Calculated properties

H-type La2Si2O7 (001) (top layer O, then LaO3, from the bulk band edges) was studied in r²SCAN, where its IP equals 6.63 eV.

tetragonal Ba3P2 (110) [I-42d] (top layer a half layer of Ba, then Ba2P2, P, Ba, 2 P, Ba, P, Ba2P2, 6 Ba and Ba2P2, from the bulk band edges) was studied in r2SCAN+rVV10, where its IP equals 2.60 eV.

Within r2SCAN+U, monoclinic KMnF4·H2O (101) [C2/c] (top layer K, then FH, from the bulk band edges) is found to have an IP of 6.10 eV.

Within HSE06, the (100) surface of MgV3O7 [Pnma] (ending in Mg over 2 O, O and 2 V, from the bulk band edges) is found to have an IP of 5.52 eV.

monoclinic W2NdKO8 (11-1) [C2/m] (top layer O, then O, from the bulk band edges) was studied in HSE06 (remark: 4f levels left out), where its IP equals 8.21 eV.

orthorhombic Al4BaS7 (010) [Pmn21] (top layer BaS3, then 2 Al, from the bulk band edges) was studied in r²SCAN, where its IP equals 6.42 eV.

Within r²SCAN, layered perovskite TiSr2O4 (110) (top layer a half layer of O, then Sr2TiO2, from the bulk band edges) is found to have an IP of 5.80 eV.

Within HSE06, trigonal Dy2O2CN2 (01-11) [P-3m1] (top layer O, then N, from the bulk band edges) (remark: 4f levels left out) is found to have an IP of 6.43 eV.

Within HSE06, triclinic C10H12FeN6O2PdS4 (110) [P-1] (top layer H, then a half layer of H, C, H, HO, S and C, from the bulk band edges) is found to have an IP of 5.21 eV.

orthorhombic ZnCu2GeSe2S2 (111) [Fmm2] (top layer a half layer of Zn, then S, from the bulk band edges) was studied in HSE06, where its IP equals 5.90 eV.

Within HSE06, orthorhombic CdSr2As2 (010) [Cmc21] (top layer Sr, then As and Cd, from the bulk band edges) is found to have an IP of 3.38 eV.

Within r2SCAN+U, orthorhombic Fe2Sr3O5 (011) [Immm] (top layer a half layer of Sr, then O, Sr and O, from the bulk band edges) is found to have an IP of 3.00 eV.

Within HSE06, the (10-11) surface of rhombohedral SbI3 [R-3] (ending in I over I and Sb, from the bulk band edges) is found to have an IP of 6.44 eV.

Within HSE06, WBaO4-II (100) (top layer O, then O, O, O and Ba2W2, from the bulk band edges) is found to have an IP of 7.94 eV.

Within r²SCAN, cubic Sm3RbF10 (100) [Fm-3m] (top layer Sm, then a half layer of Rb and 4 F, from the bulk band edges) (remark: 4f levels left out) is found to have an IP of 7.91 eV.

The (101) surface of Sr3Sc2O6 [I4/mmm] (ending in ScO over O, from the bulk band edges) was studied in r²SCAN, where its IP equals 4.46 eV.

monoclinic Sr3Li4Si2N6 (11-1) [C2/m] (top layer Li, then LiSrN, from the bulk band edges) was studied in HSE06, where its IP equals 2.93 eV.

hexagonal CuNd3GeS7 (11-20) [P63] (top layer a half layer of Cu2Ge2S2, then 2 S, from the bulk band edges) was studied in r²SCAN (remark: 4f levels left out), where its IP equals 5.71 eV.

The (111) surface of CuCoF4 [Cmmm] (ending in 2 F over CuCo, from the bulk band edges) was studied in r2SCAN+U, where its IP equals 6.68 eV.

Within r2SCAN+rVV10, orthorhombic HgCs3Br5 (011) [Pnma] (top layer Br, then Br and Cs, from the bulk band edges) is found to have an IP of 6.51 eV.

The (010) surface of BaMoO4 [C2/m] (ending in 2 O (out of MoO2) over Mo (out of MoO2) and Ba, from the bulk band edges) was studied in r²SCAN, where its IP equals 7.78 eV.

Within r²SCAN, orthorhombic TaLiO3 (011) [Pnma] (top layer O, then a half layer of Li and TaO, from the bulk band edges) is found to have an IP of 7.91 eV.

The (10-12) surface of SrMn2Sb2 [P-3m1] (ending in Sb over Mn, from the bulk band edges) was studied in r2SCAN+rVV10, where its IP equals 4.05 eV.

Within r2SCAN+U, the (101) surface of MnTi2O4 [I41/a] (ending in half a plane of Ti over Mn, from the bulk band edges) is found to have an IP of 3.89 eV.

Within r²SCAN, the (001) surface of Ti3TaO8 [P2] (ending in 2 O over Ta, from the bulk band edges) is found to have an IP of 4.27 eV.

Within r2SCAN+rVV10, trigonal ordered CdTe0.5Se0.5 (11-20) [P3m1] (top layer Cd2TeSe, then Cd2TeSe, from the bulk band edges) is found to have an IP of 5.46 eV.

Within HSE06, monoclinic PdP2 (110) [C2/c] (top layer a half layer of P, then P and Pd, from the bulk band edges) is found to have an IP of 5.99 eV.

Within HSE06, tetragonal AlGaCu2S4 (110) [I-4] (top layer CuGaS2, then CuAlS2, from the bulk band edges) is found to have an IP of 6.15 eV.

Within r²SCAN, tetragonal CuO (201) [P42/mmc] (top layer O, then Cu, from the bulk band edges) is found to have an IP of 5.92 eV. Experimentally, CuO (C2/c) has an ionisation energy of 5.34 eV (photoemission threshold).

Within r²SCAN, tetragonal IrCoMn2Ti2Si2 (101) [P-4m2] (top layer 2 Mn, then 2 Si, from the bulk band edges) is found to have an IP of 3.48 eV.

defect chalcopyrite Ga2MnSe4 (100) (top layer a half layer of Se, then MnGa2, from the bulk band edges) was studied in HSE06, where its IP equals 7.03 eV.

Within HSE06, monoclinic CsLaS2O8 (10-1) [P21/c] (top layer Cs (out of CsLaO), then O, O, O, S, LaO (out of CsLaO) and 2 O, from the bulk band edges) is found to have an IP of 7.34 eV.